Simulation summary

α-cristobalite SiO2(101) with 4.9 single silanols per nm², N atom (in a molecule with no bond to the surface; bonded to H and 2 Si; accepting an H bond from O) of intact adsorbed SiMe3(NHSiMe3), coverage 0.61 per nm² / r²SCAN+rVV10 / bond length N-H: 1.02 Å / shortest bond length N-Si: 1.76 Å / longest bond length N-Si: 1.77 Å / hydrogen-bond length from H to its acceptor (accepted from O): 1.76 Å / height above the adsorbate-free surface's top heavy atom: 2.4 Å
the second intermediate in the aqueous cleavage of the Si-N bond of Si(NH2)3-N(SiH3)2 (a cluster model of silicon nitride) by H2F3⁻, 3 further explicit waters, etchant at 1 mol/L, associative path; at this point: adduct / ωB97M-V/SMD//B3LYP-D4 / Si-N Wiberg bond order (bond to the leaving group): 0.53 / intrinsic atomic orbital charge on the central Si: 1.74 e / intrinsic atomic orbital charge on the leaving N: -1.13 e / Si-F Wiberg bond order (new bond): 0.48
diamond-cubic Ge, Er on a lattice site / DD-RSH-CAM / distance from the Er atom to its nearest neighbour, Ge (charge -1): 2.79 Å / displacement of the Er atom from the lattice site (charge -1): 1.15 Å
a free-standing (001) film of 4 cation layers cut from monoclinic (P21/c) HfO2, with 2 H2O taken up on each face per 26 Å² cell / r²SCAN+rVV10 (remark: not checked against measurements) / mean bond length of O bound to 2 cations (at the surface): 2.04 Å / mean Bader charge of O bound to 2 cations (at the surface): -1.28 e / mean bond length of O bound to 3 cations (at the surface): 2.09 Å / mean Bader charge of O bound to 3 cations (at the surface): -1.30 e / mean bond length of O bound to 4 cations (at the surface): 2.20 Å / mean Bader charge of O bound to 4 cations (at the surface): -1.34 e
w-AlN, Co on the Al site, charge state 0, 4 unpaired spins / DFT-r2SCAN / displacement of Co from the lattice site: 0.02 Å
Σ9 (114)[11̄0] STGB in fcc Cu / DFT-PBEsol (remark: the same calculation in r2SCAN missed its lab check; a lower structure may exist; may depend on the cell's size) / grain boundary energy: 0.683 J/m²
La₃Tl₅ (No. 63), structure optimized with r2SCAN, axes chosen so that c > a > b / DFT-HSE06 / ballistic conductance per area (across the (111) plane): 0.235 ×10¹⁵ S/m²
fluorine-on-oxygen substitutional defect in amorphous indium-gallium-zinc oxide (In:Ga:Zn molar ratio of 1:1:4), O site, pre-defect bonds 1.84/1.88 Å to Ga and 2.02/2.25 Å to Zn, EF = EC, vs. ½F₂ and ½O₂ / DD-PBE0 (remark: a learned potential made the glass; not checked against measurements; one site in one model; includes a lasting rearrangement of the glass) / formation energy (charge +1): -0.52 eV / formation energy (charge -1): 0.50 eV
self-trapped hole center in a-In₂O₃ (peroxide configuration, q = +2), Fermi level at the conduction band minimum, against the perfect film / DFT-HSE06 (remark: a learned potential made the glass; not checked against measurements, and a related check on crystals missed) / standard deviation over sites at the top of the valence band of the formation energy (charge +2): 0.13 eV
the gas-phase reaction InCl2I → InClI + Cl / a collision-limit estimate on r²SCAN-D4//PBE0-D3(BJ) (remark: not checked against measurements) / log10 of an upper bound on the high-pressure rate constant in s⁻¹ (200 °C): -21.3 / log10 of an upper bound on the high-pressure rate constant in s⁻¹ (300 °C): -14.6 / log10 of an upper bound on the high-pressure rate constant in s⁻¹ (400 °C): -9.9
gas-phase DEA pathway from HN₃ to N plus a N₂H⁻ ion consisting of weakly bound subunits, parent molecule: hydrazoic acid / PBE0-D3(BJ)//ωB97X-D3(BJ) (remark: not checked against measurements) / thermochemical threshold energy at 0 K: 3.84 eV
sinoite (Si₂N₂O), complex of an O-site vacancy and Al on the Si site, charge 0, spin 1/2, about C1 symmetry, nucleus: N with 3 Si at 1.71 to 1.74 Å, 1.71 Å from the atom with the most spin, the 2nd highest in isotropic coupling's size of 3 such / DFT-HSE06 (remark: this charge is never the stable one) / net p spin on the atom (in its PAW sphere): 0.049 electrons
isolated Mo adatom on Mo(110) with 0.25 ML of Cr substituted into the surface layer / r²SCAN+rVV10 (remark: not checked against measurements; the added element's arrangement is assumed) / hopping diffusion barrier in the easiest direction: 0.823 eV / barrier for exchange with a surface atom: 2.058 eV
the reaction TaHF4* + H* → TaF4* + H2* on Al-terminated Al3Ta(110) / rev-vdW-DF2 (remark: this method puts whole depositions too far uphill) / reaction energy (each species adsorbed separately): 0.12 eV
adsorbed HCHO on Ru(101̄5) / detailed balance with unit sticking on RPBE//rev-vdW-DF2 (remark: the same calculation in rev-vdW-DF2 missed its lab check on binding energies) / log10 of the desorption rate constant in s⁻¹ (200 °C): 4.5 / log10 of the desorption rate constant in s⁻¹ (300 °C): 6.6 / log10 of the desorption rate constant in s⁻¹ (400 °C): 8.0
antiparallel-stacked ZrSe₂ bilayer in the AbC AcB configuration, stacking listed bottom to top, anions in uppercase, under an out-of-plane electric field D/ε0, positive pointing up, fixed atomic positions, step = top minus bottom vacuum potential, excluding the drop of the applied field itself / rev-vdW-DF2 (remark: not checked against measurements) / electrostatic potential step at 2 V/nm: 2221.9 mV